At the r2SCAN meta-GGA level, an H atom (of a hydroxyl; nearest O at 0.987 and 1.78 Å; its O has In at 2.13 Å (which has 5 O), In at 2.19 Å (6 O)) at interstitial H (charge +1; as a hydroxyl; nearest metals In at 2.6 Å, In at 2.6 Å, In at 2.9 Å, Ga at 3.1 Å and In at 3.1 Å) in amorphous InGaZnO4 of low density (5.24 g/cm³) (remark: such values missed their lab check, which had only other elements; a learned potential made the glass) shows a ²H NMR quadrupolar coupling parameter C_Q of 0.226 MHz and an electric-field-gradient (EFG) asymmetry η of 0.12.